{"formula": "tetragonal Cs₂InF₅", "sg": "P4/mmm, #123", "case": "(001) in-plane biaxial strain of -1.5%", "xc": "GAM", "calculated Eg [eV]": 5.1}
{"formula": "tetragonal CaCoNiSiGe", "sg": "P4mm, #99", "xc": "DFT-r2SCAN", "calculated Eg [eV]": 0.0}
{"formula": "orthorhombic TaRhGa", "sg": "Pnma, #62", "case": "lattice parameters set to ScRhGa values", "xc": "DFT-HSE06", "calculated Eg [eV]": 0.0}
{"formula": "tetragonal CaAu₂Sn₇", "sg": "I4/mmm, #139", "xc": "DFT-r2SCAN", "calculated Eg [eV]": 0.0}
{"formula": "hexagonal Hf₄C₂AsS", "sg": "P6̄m2, #187", "case": "under uniaxial strain of -1% in the [0001] direction", "xc": "DFT-PBEsol", "calculated Eg [eV]": 0.0}
{"formula": "hexagonal Zr₂NiAsP", "sg": "P6₃/mmc, #194", "xc": "PBEsol+DMFT", "calculated Eg [eV]": 0.0}
{"formula": "orthorhombic MoIr", "sg": "Pnma, #62", "expt.": "MoIr (Pmma): band gap = 0 eV (a metal, no gap)", "xc": "DFT (LDA)", "calculated Eg [eV]": 0.0}
{"formula": "VGa2O4", "sg": "Imma", "xc": "N12", "calculated Eg [eV]": 0.0}